BeO in F-43m was studied in derived from r²SCAN and from AFQMC on cohesion (with the RPA's size correction), where its cohesive energy density from auxiliary-field quantum Monte Carlo equals 0.899 eV/Å³.
chalcopyrite BeCN2 in I-42d was studied in derived from r²SCAN and from AFQMC on cohesion (with the RPA's size correction), where its cohesive energy density from auxiliary-field quantum Monte Carlo equals 0.930 eV/Å³.
BeB2O4 in Pc was studied in derived from r²SCAN and from AFQMC on cohesion (with the RPA's size correction), where its cohesive energy density from auxiliary-field quantum Monte Carlo equals 0.929 eV/Å³.
MgTi(BO3)2 in R-3 was studied in derived from r²SCAN and from AFQMC on cohesion (with the RPA's size correction), where its cohesive energy density from auxiliary-field quantum Monte Carlo equals 0.703 eV/Å³.
Within derived from r²SCAN and from AFQMC on cohesion (with the RPA's size correction), chalcopyrite BeSiN2 in I-42d is found to have a cohesive energy density from auxiliary-field quantum Monte Carlo of 0.709 eV/Å³.
ordered In0.25Al0.75N in Cm was studied in derived from r²SCAN and from AFQMC on cohesion (with the RPA's size correction), where its cohesive energy density from auxiliary-field quantum Monte Carlo equals 0.454 eV/Å³.